Computed values

r²SCAN+rVV10 run on 4 layers of GaSe stacked AbbA CaaC AbbA BccB (anion sites in capitals), stacking order: bottom → top, anions: uppercase (remark: not checked against measurements) finished: mean electrostatic potential at layer 2's atoms minus layer 1's (from the bottom) = 25.8 mV, electron transfer upward from layer 1 to layer 2 = -0.73 ×10¹² cm⁻², mean electrostatic potential at layer 3's atoms minus layer 2's (from the bottom) = -18.3 mV, electron transfer upward from layer 2 to layer 3 = 0.65 ×10¹² cm⁻², mean electrostatic potential at layer 4's atoms minus layer 3's (from the bottom) = -24.9 mV, electron transfer upward from layer 3 to layer 4 = 0.71 ×10¹² cm⁻²